Simulation summary

Compound; Space group; Case; Method; Remark; Surface formation energy [J m-2]
NaGeN; R3m; (11-26) surface; r²SCAN+rVV10; may be polar; 1.2
TlPaO3; Pm-3m; (210) surface; r²SCAN; -; 0.9
SrPd2Ge; R-3m; (10-17) surface; r²SCAN; -; 0.9
Li2Nb3N4; R-3m; (0001) surface; r²SCAN; -; 0.3
C40 vanadium disilicide; P6422; (11-21) surface; r²SCAN; -; 2.0
YInTe2; R-3m; (0001) surface; r²SCAN; may be polar; 0.5
CuCo2O4; I41/amd; (110) surface; r²SCAN; -; 1.6
Ag2CuSbTe4; I-42m; (103) surface; r²SCAN+rVV10; -; 0.4
ottemannite tin sesquisulfide; -; (101) surface; r²SCAN+rVV10; -; 0.3
MnCoZn2; I4/mmm; (101) surface; r²SCAN; -; 1.8
TiNbRu2; P4/mmm; (110) surface; GGA-PBEsol; -; 2.5
NaSc2Te4; P2/m; (001) surface; r²SCAN; -; 0.2
NaRhS2; R-3m; (0001) surface; r²SCAN; -; 0.7
Li10Au3Zn4GaAl2As10; C222; (111) surface; r²SCAN; -; 0.5
ZnGe5As2; P-4m2; (102) surface; r²SCAN; -; 0.9
(C2H6)(CH4)(HCl)2(PBrF2); P-1; (001) surface; r²SCAN+rVV10; perhaps lowered by a distortion; 0.1
Ga8Te7Se5; Pm; (10-1) surface; r²SCAN+rVV10; may be polar; 0.5
BC2P; I-42d; (100) surface; r²SCAN; -; 3.0
tin selenide (SnSe); Cmc21; (010) surface; r²SCAN; -; 0.1
wurtzite aluminum arsenide; -; (21-30) surface; r²SCAN+rVV10; -; 0.9
Rb2Cu3Se3; Cmcm; (111) surface; r²SCAN+rVV10; -; 0.3
lithium strontium phosphate (LiSrPO4); P31c; (10-10) surface; r²SCAN; -; 1.6
GaSn9; I-4; (100) surface; r²SCAN; -; 0.7
vanadium monoxide (VO); P63/mmc; (10-11) surface; r²SCAN; -; 1.9
Cd2ZnGaSi2As5S; P1; (110) surface; r²SCAN; -; 0.6
Sn7Te2Cl10; P1; (3-20) surface; r²SCAN+rVV10; may be polar; 0.2
ordered Ge0.5Si0.5B19As19; P3; (10-11) surface; r²SCAN; may be polar; 1.7
CaLaCoN2; Pnma; (210) surface; r²SCAN; -; 0.8
yttrium fluorosulfide (YSF); P-6m2; (11-21) surface; r²SCAN; -; 0.9
tricobalt phosphide (Co3P); Pnma; (201) surface; r²SCAN; -; 1.7
Ga2AlO4; R3m; (01-15) surface; r²SCAN; -; 1.1
lead pyrotantalate (Pb2Ta2O7); Cmc21; (041) surface; r²SCAN; -; 0.7